First-principles data

Calculations on CB electrons in La2OS2 (space group P21/c) with HSE06 + spin-orbit coupling yield a maximum power factor divided by relaxation time at 300 K of 13 ×10¹⁰ W/(m K² s), a maximum power factor divided by relaxation time at 600 K of 25 ×10¹⁰ W/(m K² s) and a maximum power factor divided by relaxation time at 900 K of 31 ×10¹⁰ W/(m K² s).
Calculations on Li2O2 (space group P-6m2) (at T = 300 K) with r2SCAN yield a lattice thermal conductivity (k_L) of 6.4 W/(m·K), a lattice contribution to thermal conductivity in the isotopically pure limit of 6.5 W/(m·K), a lattice thermal conductivity including grain-boundary scattering (100 nm grains) of 5.8 W/(m·K), a thermal diffusivity due to phonons of 1.7 mm²/s, a C_V of 3.72 MJ/(m³ K) and a heat-capacity-weighted anharmonic linewidth (% of frequency) of 6.6.